Computed values

Within DFT (PBEsol), Ta6CrOsRu4 (Immm) (at 1.5 GPa) is found to have a V/N of 15.2 Å³/atom.
Within hybrid DFT (HSE06), Ti₁₂Cu₃Ni intermetallic (I4/mmm, tetragonal) (-1% [110] uniaxial strain) is found to have a V/N of 15.6 Å³/atom.
the tantalum niobium sulfide TaNbS₄ (R3m, rhombohedral) was studied in rVV10, where its V/N equals 19.8 Å³/atom.
Zn₅HgSe₃Te₃ (P3m1, trigonal) was studied in DFT (PBEsol), where its V/N equals 26.1 Å³/atom.